Calculated properties

GGA-PBEsol run on Cs2SnTe4Zn2 [C2/m, no. 12] finished: hole conductivity effective mass (directional harmonic mean) = 0.731 m_e, polycrystalline shear modulus in the Voigt-Reuss-Hill approximation = 13.63 GPa, modulus of elasticity (Hill average) = 34.15 GPa, Poisson's ratio from the Hill-averaged bulk and shear moduli = 0.252, aggregate compressional wave velocity VP = 2.745 km/s
r²SCAN run on Al3In2LiS4Se4 [P-4, no. 81] (remark: doubtful: two programs disagree under PBEsol) finished: hole conductivity effective mass (directional harmonic mean) = 1.433 m_e
GGA-PBEsol run on CaAl2Te4 [I422] finished: hole conductivity effective mass (directional harmonic mean) = 0.273 m_e, polycrystalline shear modulus in the Voigt-Reuss-Hill approximation = 16.29 GPa, modulus of elasticity (Hill average) = 41.53 GPa, stiffness matrix element C11 = 38.66 GPa, stiffness matrix element C12 = 26.52 GPa
r²SCAN run on Cd2Mg2STe3 [Cm, no. 8] finished: hole conductivity effective mass (directional harmonic mean) = 0.380 m_e, polycrystalline shear modulus in the Voigt-Reuss-Hill approximation = 15.02 GPa, modulus of elasticity (Hill average) = 40.35 GPa, ΔH_mix relative to MgCdTe2 (Cm) and MgCdS2 (Cm) = 24.98 meV per atom, Poisson's ratio from the Hill-averaged bulk and shear moduli = 0.343, aggregate compressional wave velocity VP = 3.726 km/s
r²SCAN run on HgZnS2 [Pmn21] (remark: doubtful) finished: hole conductivity effective mass (directional harmonic mean) = 0.310 m_e
LAK run on Mg2GaAl2InO8 [Cm] (remark: doubtful) finished: hole conductivity effective mass (directional harmonic mean) = 1.989 m_e
GGA-PBEsol run on Cu2HgSiS4 [I-42m] finished: hole conductivity effective mass (directional harmonic mean) = 0.332 m_e
optB88-vdW run on MgO8Sb2SrZn [P3, no. 143] (remark: doubtful) finished: hole conductivity effective mass (directional harmonic mean) = 6.346 m_e